Computed values

BaAmO₃ (barium americate) (space group C2/c, No. 15) by r2SCAN shifted to the HSE06 gap → n (λ = 589 nm, E nearly ⊥ bc) 2.16, refractive index along the b axis at 589 nm 2.76, refractive index n for 589 nm light polarised at 3° to the c axis 2.91
SrCa₂F₆ (space group I4/mmm, No. 139) by r2SCAN+SOC → spin splitting ΔEVB 0.00 meV, coefficient α of the SOC-induced valence-band spin splitting 0.00 eV Å, SOC-induced conduction-band spin splitting 0.00 meV, spin-splitting strength α in the conduction band 0.00 eV Å
CsBiZn₂Cl₈ (space group R-3, No. 148) by r2SCAN shifted to the HSE06 gap+SOC → direct absorption edge (α = 1 μm⁻¹) 3.52 eV, calculated absorption threshold measured from the band-gap energy 0.03 eV, direct absorption edge (α = 10 μm⁻¹) 3.86 eV, α at 589 nm (direct transitions only) 0.00 per μm, ideal solar cell efficiency η (thickness L = 0.5 μm, direct absorption) 1.2 %
Y₄IrAl₁₂ (space group Im-3m, No. 229) by r²SCAN → ε2^inter(0.5 eV) 80, ε2^inter(0.75 eV) 48, ε2^inter(1 eV) 36, ε2^inter(1.25 eV) 38, ε2^inter(1.5 eV) 29, ε2^inter(2 eV) 25
MnInCr2O6 (space group P1) by r2SCAN+U → ratio of bulk modulus to shear modulus 2.21, longitudinal sound velocity 7.46 km s⁻¹, shear sound velocity 3.96 km s⁻¹, Debye-averaged speed of sound 4.43 km s⁻¹, θ_Debye 602 K, amorphous limit of the lattice thermal conductivity 1.8 W/(m·K)
Li₂SrTiO₄ (space group P3₁21, No. 152) by r²SCAN → effective mass of electrons 0.94 m₀
Nd₃RuO₇ (space group Amm2, No. 38) by r²SCAN → effective mass of electrons 2.20 m₀
FeRh4Zn2Ga (space group P4/mmm) by r²SCAN (remark: metallic, and in good metals electrons carry most of the heat) → ratio of bulk modulus to shear modulus 2.22, longitudinal sound velocity 5.65 km s⁻¹, shear sound velocity 3.00 km s⁻¹, Debye-averaged speed of sound 3.35 km s⁻¹, θ_Debye 421 K, amorphous limit of the lattice thermal conductivity 1.2 W/(m·K)
NaPuO₃ (space group Pnma, No. 62) by r2SCAN+U → heat of formation -2.7 eV atom⁻¹
AuZn3 (space group Pmmn) by r²SCAN → ε2^inter(3 eV) 15, ε2^inter(5 eV) 2.9
LiAgPtF6 (space group P-31c) by r²SCAN → E_hull 10 meV atom⁻¹, energy of cohesion 3.60 eV atom⁻¹, ρ 5.73 g/cm^3, heat of formation with spin-orbit effects included -1.905 eV atom⁻¹
TlNiSO₄ (space group P2₁/m, No. 11) by r2SCAN+U → heat of formation -1.2 eV atom⁻¹
RbNiRhS₃ (space group P2₁/m, No. 11) by r²SCAN → hole eff. mass (b direction) 0.72 m₀, mh* along [101] 4.3 m₀
BaCa3Ni (space group Pm-3m) by r²SCAN → unscreened Drude ħω_p 2.45 eV, position of the lowest plasmon resonance 4.77 eV, transparency bandwidth above the plasmon resonance 0.00 eV, quasi-static Q_LSPR (−ε1/ε2) at 633 nm 0.47, solar absorptance of an opaque sample 46 %, luminous transmittance of a 10 nm thick film 43 %
Sr₂ZnPtO₆ (space group P2₁/c, No. 14) by r²SCAN → product of resistivity and electron mean free path along the least favourable axis 54.5 ×10⁻¹⁶ Ω m², transport spin polarization -100 %
BaSrSb₄ (space group Pm, No. 6), 121Sb Mössbauer spectrum by r2SCAN+rVV10 → mean IS (vs. InSb) -1.07 mm/s